Calculated properties

hole-induced peroxide defect (self-trapped holes, net charge +2) in amorphous In-Ga-Zn oxide of atomic ratio In:Ga:Zn = 1:3:2 by DFT-HSE06 (remark: a learned potential made the glass; not checked against measurements, and a related check on crystals missed) → standard deviation over sites at the top of the valence band of the transition level (+2/0) 0.16 eV, standard deviation over sites at the top of the valence band of the transition level above valence band (+2/0) 0.16 eV
one Ir atom on a free-standing 1H-MoSe2 sheet with a MoSe3 vacancy complex cut from the top side, three Se neighbours of the missing Mo being absent, where it lands from above by r2SCAN+rVV10 → Bader charge of Ir -0.33 e, Hirshfeld moment of Ir 0.05 μB, net spin moment 1 μB, shortest Ir-Se distance 2.40 Å, shortest Ir-Mo distance 2.78 Å
an N dangling bond (backed by two Si) with added H near the interface of SiO2 on Si3N4, 3.7 Å into the amorphous Si3N4 from interface 2 by DFT-HSE06 (remark: one site in one model; a lower structure may be missing; not checked against measurements) → binding energy (positive if bound) relative to a free H atom (charge 0 before and after) 5.07 eV, binding energy (positive if bound) relative to a free H atom (Fermi level at mid-gap of amorphous Si3N4) 3.96 eV, binding energy (positive if bound) relative to a free H atom (Fermi level at the CBM of amorphous Si3N4) 1.74 eV
gaseous Cp, name: cyclopentadienyl radical by ωB97X-D3(BJ) → least positive Hirshfeld charge on one CH group -0.05 e, most positive Hirshfeld charge on one CH group 0.06 e, lowest Hirshfeld spin population on one CH group -0.01, highest Hirshfeld spin population on one CH group 0.45
clean a-InGaZnO4 slab, surface Ga atom (bonded to H and 3 O; 1.8 Å below the adsorbate-free surface's top heavy atom) beside reacted SiH4 (split into SiH3 (on O) and H (on Ga)), coverage 0.86 per nm² by r2SCAN on r2SCAN+rVV10 geometries (remark: one small patch, and a learned potential made the glass; other products may be lower) → Bader charge of Ga (ground state) 1.59 e, Bader charge of Ga (with the core hole, counting its charge) 1.97 e
clean Pt(111), ordered monolayer of the thiol C18H38S (R-SH → RS* + ½ H2, R = octadecyl), 4.28 molecules per nm², 2 per cell by optB88-vdW on rev-vdW-DF2 geometries (remark: not checked against measurements; noisy by about 0.05 eV) → work function of the uncoated surface 6.00 eV
gas-phase dissociation HfF4(NHMe2) → HfF3(NHMe2) + F by r2SCAN-D4//ωB97X-D3(BJ) (remark: not checked against measurements) → bond dissociation energy at 0 K 6.99 eV
non-crystalline Ga2O3, O atom (bonded to 3 Ga; 3.62 Å from the defect) at an O vacancy holding one H (charge -1; as H on metal; the missing O was bonded to 3 Ga; nearest metals Ga at 1.1 Å, Ga at 1.6 Å, Ga at 2.5 Å, Ga at 3.1 Å and Ga at 3.4 Å) by LAK on r2SCAN geometries (remark: such values missed their lab check; a learned potential made the glass; metals trap two of the electrons, and in HSE06 such forms are almost never as stable as charge +1) → quadrupole coupling C_Q of ¹⁷O 5.64 MHz
gaseous (cyclopentadienyl)indium (InCp), In atom (bonded to 5 C), isolated molecule by PBEsol ΔSCF on r2SCAN+rVV10 geometries (remark: its lab check passed, but lacked some of these elements) → core-level In 3d5/2 binding-energy shift (relative to In bonded to 3 C in gaseous InMe3) 0.15 eV
H2S/fluorinated m-ZrO2(-111) (18.0 F nm⁻²), coverage 0.75 per nm², intact by RPA+rSE@PBEsol//r2SCAN+rVV10 (remark: not checked against measurements; the surface is metastable, as it has a lower form; a bond of the surface opens) → adsorption energy (negative if bound) -0.63 eV
gas-phase dissociative electron attachment e⁻ + Ga(vinyl) → Ga⁻ + C2H3 by r2SCAN-D4//ωB97X-D3(BJ) (remark: not checked against measurements; an atom's spin-orbit lowering may be too small) → thermochemical threshold energy at 0 K 2.43 eV
single gas-phase pair of neutral V and Co atoms, lowest electronic state found, relative to the separate atoms by scalar-relativistic r2SCAN (remark: not checked against measurements; r2SCAN's free V atom has a configuration that isn't the lowest in CCSD(T); r2SCAN's free Co atom has a configuration that isn't the lowest in CCSD(T)) → interaction energy (1.4 Å apart) 2.448 eV, interaction energy (1.5 Å apart) 0.185 eV, interaction energy (1.6 Å apart) -0.881 eV, interaction energy (1.8 Å apart) -1.540 eV
Hf0.5Zr0.5O2 (polar orthorhombic Pca2₁) doped with Al on 6.25% of the cation sublattice and charge-balanced by vacancies on 1.56% of O sites, (111) film at +1% biaxial strain, one quasi-random Hf15Zr15Al2O63 cell, uniform polarization reversal through the tetragonal structure by DFT-r2SCAN (remark: the same calculation in r2SCAN+rVV10 missed its lab check; the tetragonal structure is distorted; real films switch at far lower fields) → intrinsic coercive field from the path's steepest slope (forward) 8.3 MV/cm, intrinsic coercive field from the path's steepest slope (backward) 4.0 MV/cm
CoCp(CO)2 adsorbed on bare Si0.5Ge0.5(100), with buckled dimers (p(2×2)), coverage 0.82 per nm², intact by HSE06-D3//r2SCAN+rVV10 (remark: the same calculation in r2SCAN+rVV10 missed its lab check; partly dissociated, with a bond stretched by over 18%; one random arrangement of the alloy) → adsorption energy (negative if bound) -1.42 eV
one Na atom on free-standing monolayer 1T-HfS2 with two S vacancies, one in each face and as close as they can be by HSE06+rVV10 on r2SCAN+rVV10 geometries (remark: the same calculation in r2SCAN+rVV10 missed its lab check) → binding energy (at its deepest site, against the free atom, positive if bound) 2.02 eV, energy relative to the free atom (at the transition state for passing through) 0.44 eV, energy relative to an adatom on the pristine sheet (at its deepest site) 0.23 eV, energy relative to an adatom on the pristine sheet (at the transition state for passing through) 2.70 eV
clean TiN(100), reaction MoO2Cl2 → MoO2Cl* + Cl* at a full inhibitor layer of trimethoxy(phenyl)silane (bound by SiPh(OMe)3 → SiC8H11O2* + CH3O*; 1.1 per nm²), less one molecule per cell,, 1.78 nm² cell by optB88-vdW//r2SCAN+rVV10 (remark: not checked against measurements) → transition-state energy (relative to the separated reactants) -4.02 eV, activation barrier (from the adsorbed state) 0.62 eV, shift of the transition-state energy by the inhibitor (inhibited less uninhibited surface, each at its best site) -0.53 eV, reaction energy (from the separated reactants to the adsorbed products) -4.36 eV
hexagonal GaNiZr (P-62m, no. 189), r2SCAN structure by HSE06 + Boltzmann transport with a constant mean free path (remark: the same calculation in r2SCAN missed its lab check; so anisotropic that a polycrystal's value can lie far from the mean; numerically unsure, as it hardly conducts in one direction) → apparent carrier density from the size of the mean Hall coefficient at 295 K 0.390 ×10²² cm⁻³
the aqueous equilibrium [VOF2(OH)(H2O)2] + HF ⇌ [VOF3(H2O)2] + H2O by ωB97M-V/C-PCM//B3LYP-D4 with no outer waters (remark: not checked against measurements, and ωB97M-V/SMD's mean absolute error on binding constants is 8.1 log units) → log10 of the equilibrium constant at 25 °C 3.6
orthorhombic germanium monoselenide, Si on the Se site by DFT-HSE06 (remark: a further charge may be stable) → highest stable charge 0.00 e, lowest stable charge -2 e
alpha-aluminum oxide (R-3c, no. 167), complex formed by N on the O site and the Al vacancy, in its lowest form at each charge by DFT-HSE06 (remark: the supercell may bias an open shell's anisotropy; not checked against measurements) → slope of the formation energy with tensile biaxial strain in the (001) plane (charge -3, Fermi level at the valence band top) -417 meV/%, slope of the formation energy with tensile strain under uniaxial stress along [100] (charge -3, Fermi level at the valence band top, minimum over orientations) -152 meV/%, slope of the formation energy with tensile strain under uniaxial stress along [100] (charge -3, Fermi level at the valence band top, maximum over orientations) -136 meV/%
Si(111) with one H on each top Si atom, etch step (*Si)GeBr3 + Br(g) → *Si• + GeBr4(g) (Br• breaking the last Ge-Si back bond, from the Ge side), 1.15 nm² cell by r2SCAN+rVV10 (remark: without the halogen atom's spin-orbit coupling) → zero-point correction to the adsorption energy before reaction 0.01 eV, zero-point correction to the reaction energy (from the separated reactants to the separated products) 0.00 eV
the reaction Al(CH3)2* + RuOF4* → Al(CH3)2F* + RuOF3* on Ru(0001) by r2SCAN+rVV10//rev-vdW-DF2 (remark: the same calculation in rev-vdW-DF2 missed its lab check; no saddle, as the path falls straight to the products; a reactant or product has no intact minimum; further bonds break past the saddle; the top lies below the separated reactants or products) → energy of the proposed path's top above the separately adsorbed reactants -0.01 eV
thermal ALD of Ir on Ir(111) from Ir(CH2CHCHCH2)Cp, then H2O, doses: 10 Pa for 2 s then 100 Pa for 10 s, with 5 s purges by a mean-field microkinetic model on r2SCAN+rVV10//rev-vdW-DF2 (worse than guessing on published processes) (remark: this model missed its lab check; the model has no sink for the precursor's carbon, so any that stays limits growth; no sign that the precursor is stable) → highest temperature of the ALD window (scanned from 50 to 400 °C) 400 °C
the reaction BH2Cl* → BHCl* + H* on Mo(321) by harmonic transition-state theory on rev-vdW-DF2 (remark: this method missed its lab check on barriers; further bonds break past the saddle) → log10 of the forward rate constant in s⁻¹ (200 °C) 12.3, log10 of the forward rate constant in s⁻¹ (300 °C) 12.5, log10 of the forward rate constant in s⁻¹ (400 °C) 12.7, log10 of the backward rate constant in s⁻¹ (300 °C, per site at unit coverages) 8.4, log10 of the reaction probability per collision from the gas (300 °C) 0.0
substitutional N on the O site in amorphous Ga-Zn-O (Ga:Zn = 2:1), at an O site originally bonded to Ga at 1.85 Å, Ga at 1.92 Å, Zn at 2.20 Å, Zn at 2.24 Å by DFT-HSE06 (remark: a learned potential made the glass; not checked against measurements, and a related check on crystals missed; a single hole may be bound too weakly; one site in one model; may include the glass's own relaxation) → transition level below conduction band (+1/0) 1.57 eV, transition level below conduction band (0/-1) 1.38 eV, transition level above valence band (+1/0) 1.70 eV, transition level above valence band (0/-1) 1.89 eV
glassy Si3N4, reaction Si-N + NH3 → Si-NH2 + H-N of one molecule with one Si-N bond, at one 1.74 Å bond picked as typical, with the attacked Si bonded to 4 N, and the leaving N to 3 Si at angles of 118° and 124° to the bond by PBE0-D3(BJ) on r2SCAN+rVV10 geometries (remark: barely checked against measurements; a learned potential made the glass; other bonds change too; probably about 0.2 eV too low, to judge by coupled cluster on molecules; the highest of 2 saddles; includes the molecule's move from another atom, where it may react more easily; the attacked bond doesn't fully break; a higher saddle may lie on the way) → activation barrier (from the molecule's lowest state beside the bond) 1.40 eV
hexagonal cadmium sulphide (CdS) (P6_3mc, no. 186), intrinsic I2 fault on the (0001) plane, under 3% tensile strain along the plane's normal, counting the work against that constant stress by HSE06 on r2SCAN geometries → step in an electron's potential energy across the fault (going towards the cation face) -0.060 eV
clean (-111) face of HfO2 in the monoclinic phase, Cl atom (bonded to B) of intact adsorbed BCl3, coverage 0.76 per nm² by r2SCAN ΔSCF on r2SCAN+rVV10 geometries (remark: not checked against measurements) → core-level Cl 2p3/2 binding-energy shift (relative to Cl bonded to B in gaseous BCl3) -2.58 eV, initial-state part of the Cl 2p3/2 shift (relative to Cl bonded to B in gaseous BCl3) -1.40 eV, final-state (screening) part of the Cl 2p3/2 shift (relative to Cl bonded to B in gaseous BCl3) -1.18 eV
an O vacancy near the interface of amorphous SiO2 on amorphous InGaZnO4 (model 2), 0.5 Å into the amorphous SiO2 from interface 2, total charge +1, reaction: H in the O vacancy → the vacancy + H on a nearby anion by r2SCAN + transition-state theory with a kT/h prefactor (remark: one path at one site in one model; the products have a lower arrangement; the end differs between HSE06 and r2SCAN; not checked against measurements) → log10 of the zero-point-corrected reverse rate per second (at 125 °C) 6.0, log10 of the zero-point-corrected reverse rate per second (at 400 °C) 9.0
transition state of the gas-phase reaction MoO2Br2 + Si(OH)(CH3)(OSiH3)2 → MoO2(OSi(CH3)(OSiH3)2)Br + HBr, singlet path; second reactant: a molecular model of a silanol beside a methyl; surface modeled: a low-k organosilicate by ωB97X-D3(BJ) → magnitude of the imaginary frequency 626 cm-1, total Hirshfeld charge on the first reactant's atoms 0.03 e
organosilicate glass (SiCOH) with one methyl group to each Si (modelled as Si22C22O33H66), one Ne atom, at one cell's lowest site, centred 2.54 Å from the nearest atom of the undisturbed glass, closest contact Ne to H 2.61 Å by r2SCAN+rVV10 (remark: not checked against measurements; the glass is a bond-switching model) → solution energy (from the free gas, negative if bound) -0.12 eV, zero-point correction to the solution energy 0.01 eV
gaseous SiH3(Me-amd), name: (N,N'-dimethylacetamidinato)silane by ωB97X-D3(BJ) → smallest H-Si-N angle 83 degrees, largest H-Si-N angle 160 degrees, N-Si-N angle 58 degrees